Simulation summary

Crystal; Case; Method; Remark; Excess energy over bulk rutile (space group P42/mnm) and isolated H2O at 0 K [meV per cation]
freestanding rutile-type TiO2 (P42/mnm) nanosheet with (001) faces and a thickness of 10 cation layers; cell: 2×2, cell area: 84 Å², H2O uptake: 2 per face per cell; r2SCAN on r2SCAN+rVV10 geometries; "not checked against measurements; these methods wrongly put other TiO2 phases below rutile"; 243.2
a free-standing (101) film of 6 cation layers cut from rutile (P42/mnm) GeO2; 2×1 cell, with 5 H2O taken up on each face per 46 Å² cell; LDA on r2SCAN+rVV10 geometries; not checked against measurements; -316.4